L12 Pt3Sn (Pm-3m, No. 221), pressure: 6 GPa
functional: DFT-LDA
electronic density of states near the Fermi level (within about 0.2 eV): 0.283 states/eV per atom
Fermi-surface average of v_F: 3.280 10⁵ m/s